First-principles data

| Formula | Space group | Theory | Result |
|---|---|---|---|
| beta-Zn3As2O6 | - | r²SCAN | number of electrons in occupied 2p states per O atom 5.2; DOS-weighted average of E − E_VBM over occupied O 2p states -3.22 eV |
| Cs4La3PuTe8 | R-3m | r²SCAN+rVV10 | electron density-of-states effective mass 8.2 m_0; effective density of states in the conduction band at 300 K 5.9e+20 per cm³; spacing of the two lowest conduction bands in the spin channel of the CBM 0.00 eV; energy offset to the CBM of the other spin channel 0.68 eV; m_h* 6.5 m_0; m_h* (DOS) 2.4 m_0 |
| IrAl3 | P63/mmc | r²SCAN | elastic stiffness constant C11 271 GPa; elastic stiffness constant C12 194 GPa; elastic stiffness constant C13 48.8 GPa; elastic stiffness constant C33 366 GPa; elastic stiffness constant C44 58.4 GPa |
| Zr2PdPt5 | Pbam | r²SCAN | imaginary part of the dielectric constant due to interband transitions at 0.5 eV 0.60; imaginary part of the dielectric constant due to interband transitions at 0.75 eV 3.3; imaginary part of the dielectric constant due to interband transitions at 1 eV 10; imaginary part of the dielectric constant due to interband transitions at 1.25 eV 17; imaginary part of the dielectric constant due to interband transitions at 1.5 eV 27; imaginary part of the dielectric constant due to interband transitions at 2 eV 38 |